DFT results

Within DFT (r2SCAN), the (001) surface of CaAg$_2$SnS$_4$ (#111) is found to have an ionization energy of 5.73 eV.

Within r²SCAN+rVV10, the (110) surface of RbNaPbO3 (Cmcm) is found to have an ionization energy of 4.54 eV.

Within DFT (r2SCAN), the (10$\bar{1}$) surface of Ni$_5$O$_6$ (#12) is found to have an ionization energy of 5.28 eV.

Within r²SCAN+rVV10, the (101) surface of CsCu2P (I41/amd) is found to have an ionization energy of 2.43 eV.